Calculated properties

Compound  Space group  Case  Method  Remark  Result
amorphous Ga-Zn oxide (Ga:Zn = 1:2)  -  O atom (bonded to 1 Ga and 3 Zn; 3.14 Å from the defect) at an O vacancy holding one H (charge +1; as H on metal; the missing O was bonded to 1 Ga and 3 Zn; nearest metals Ga at 1.9 Å, Zn at 2.0 Å, Zn at 2.5 Å, Zn at 2.6 Å and Zn at 3.5 Å)  r²SCAN  not checked against measurements; a learned potential made the glass; without the cell's charged background, about 0.2 eV higher per unit of positive charge; with the core hole its sign may differ  initial-state O 1s binding-energy shift (relative to its element's mean in the defect-free film) 0.00 eV; initial-state O 1s binding-energy shift (relative to the same atom without the defect) -0.09 eV
amorphous 2:3:1 indium-gallium-zinc oxide  -  O atom (neighbours In at 2.09 Å (which has 5 O), In at 2.09 Å (5 O), Ga at 2.09 Å (6 O)), defect-free, quenched sample 4, 1 eV broadening, energy scale calibrated to ZnO's measured peak  LAK with a full core hole on r2SCAN geometries  such values missed their lab check; a learned potential made the glass  onset of the O K-edge absorption (where the cross-section reaches 0.25 Mb) 531.12 eV; centroid of the O K-edge absorption (over 528 to 548 eV) 538.28 eV; peak energy of the O K-edge absorption (1st of 4 peaks) 532.9 eV; peak energy of the O K-edge absorption (2nd of 4 peaks) 534.8 eV; peak energy of the O K-edge absorption (3rd of 4 peaks) 538.1 eV; peak energy of the O K-edge absorption (4th of 4 peaks) 545.4 eV
amorphous 5:1:6 indium-gallium-zinc oxide  -  O atom (bonded to 1 In and 3 Zn; 3.63 Å from the defect) at interstitial H (charge -1; as a hydroxyl; nearest metals Zn at 2.5 Å, Zn at 2.6 Å, Ga at 2.7 Å, In at 2.7 Å and In at 2.8 Å)  r²SCAN  such values missed their lab check; a learned potential made the glass; it may ionize in a larger cell; metals trap two of the electrons, and in HSE06 such forms are almost never as stable as charge +1; includes a lasting rearrangement of the glass  quadrupole coupling C_Q of ¹⁷O 3.04 MHz; field-gradient asymmetry η 0.55
tetragonal Al3Zr  No. 139  freestanding nanowire (growth direction [110], diameter 0.96 nm), D023 structure, 24 atoms per repeat, as Al18Zr6  r²SCAN  -  share of the bulk's bonds lost in the ideal cut (bonds of up to 3.4 Å) 28 %; share of undercoordinated atoms in the ideal cut 75 %
a-InZnO (In:Zn = 5:1)  -  O atom (bonded to 3 In; 3.31 Å from the defect) at an O vacancy (charge 0; the missing O was bonded to 3 In; nearest metals In at 1.6 Å, In at 1.9 Å, In at 2.1 Å, In at 3.6 Å and In at 3.6 Å)  LAK on r2SCAN geometries  such values missed their lab check; a learned potential made the glass  quadrupole coupling C_Q of ¹⁷O 4.42 MHz
β-Si3N4(0001) surface terminated with 6.0 NH2 and 6.0 NH per nm²  -  gain peak (mostly the N-H stretch of hydrogen-bonded NH2 bonded to Hf and Si) in the infrared difference spectrum (after less before, reacting groups only, field normal to the surface, 20 cm-1 line width) of the step N-H* + HfCl4 → N-HfCl3* + HCl, 1.5 nm² cell  r2SCAN+rVV10  not checked against measurements; the product may have lower forms  infrared intensity gained (per cell, as that of one line of the same height) 30 km/mol
HfZrO4  Pc  C on O's site next to Mg on Hf's site, polar orthorhombic phase, Hf and Zr in alternate (001) planes, charge +1, spin 1/2, on the O site with 2 Hf and 1 Zr at a mean 2.11 Å, about C1 symmetry, nucleus: Mg with 6 O at 1.95 to 2.31 Å and 1 C at 2.23 Å, part of the defect, 2.23 Å from the atom with the most spin  DD-PBE0 on HSE06 geometries  this charge is never the stable one; the isotropic part lacks core polarization  isotropic ²⁵Mg hyperfine coupling a 1.06 MHz; axial ²⁵Mg hyperfine coupling b (A∥ = a + 2b) -0.61 MHz
F-43m GaP host with selenium incorporated at 1.56% of the phosphorus lattice positions (3.9×10²⁰ cm⁻³)  -  periodic array of neutral dopants, at the undoped r2SCAN lattice, no spin-orbit coupling  r²SCAN  the same calculation in HSE06 missed its lab check  calculated change in the band gap on doping (between the host-like band edges) -0.011 eV
CoSi2  Fm-3m  added Sn atom, having taken the site of one Si, which it pushed off  r²SCAN  -  Bader charge of Sn 0.53 e; magnetic moment of Sn 0 μB; relaxation volume 21.8 Å³; shortest Sn-Co distance 2.41 Å; shortest Sn-Si distance 2.53 Å
polar orthorhombic ZrO2 (space group Pca2_1) with 6.25% of the cations replaced by Al and 6.25% by Ta  -  (001) film at -2% biaxial strain, one quasi-random Zr28Al2Ta2O64 cell, uniform polarization reversal with the polar and spacer layers swapping roles  r²SCAN  not checked against measurements  switching barrier 44.7 meV per formula unit; energy of the reversed state relative to the start, with the dopants left in place 9.8 meV per formula unit; spontaneous polarization (half the charge switched along c) 53.9 μC/cm²
bare Rh(111)  -  ordered monolayer of the phosphonic acid C6H7O3P (R-PO(OH)2 → RPO3* + H2, R = phenyl), 4.02 molecules per nm², 2 per cell  r2SCAN+rVV10 on rev-vdW-DF2 geometries  not checked against measurements  reaction energy per molecule (from the uncoated surface and the gas, negative if favourable) -1.44 eV; work function of the uncoated surface 5.25 eV
O-site C with added H close to the a-SiO2/a-InGaZnO4 interface  -  2.5 Å into the amorphous InGaZnO4 from interface 2  r²SCAN  one site in one model; the glass itself may hold the carrier; the passivant doesn't stay bonded at the defect; includes a wider rearrangement of the stack; an unsure charge correction; its depth differs with its charge; the same calculation in HSE06 missed its lab check  transition level above valence band of amorphous InGaZnO4 (+7/+5) 1.41 eV
a-SiO2 (4.1 OH/nm²)  -  surface O atom (bonded to H and Si, and to Zr of the adsorbate; 0.6 Å below the adsorbate-free surface's top heavy atom) beside the adsorbed product of the step O-H* + (O)2Zr(NMe2)2* → (O)3Zr(NMe2)* + HNMe2 (earlier: Zr(NMe2)4 binds at O-H and loses NMe2 as HNMe2, then the grafted group loses NMe2 as HNMe2 to another O-H), coverage 0.69 per nm²  r2SCAN+rVV10  one small patch, and a learned potential made the glass; the surface is metastable, as it has a lower form; the product may have lower forms  bond length O-H 0.97 Å; bond length O-Si 1.65 Å; bond length O-Zr (to the adsorbate) 2.36 Å
orthorhombic ZrO2  No. 29  polar orthorhombic structure, axes b < c < a, in tension along [100], other stresses relaxed  RPBE  the same calculation in r2SCAN missed its lab check; the functionals may not fail in the same way; the crystal gives way abruptly  ideal tensile strength (first peak of the true stress) 2.28 GPa
amorphous Ru50W50  -  melt-quenched, atoms at rest  r2SCAN + Kubo-Greenwood on PBEsol geometries  this method missed its lab check on glasses; a learned potential made the glass  residual resistivity 120 μΩ cm
interstitially incorporated H close to where the SiO2 film meets the Si(001) substrate in model 2  -  0.1 Å into the Si from interface 1, bonded to 2 Si at charge +1, bonded to 1 Si at charge -1  r²SCAN  one site in one model; includes a wider rearrangement of the stack; its rebonding leaves an atom further out short of a bond; its depth differs with its charge; the same calculation in HSE06 missed its lab check  transition level above valence band of Si (+1/-1) 0.52 eV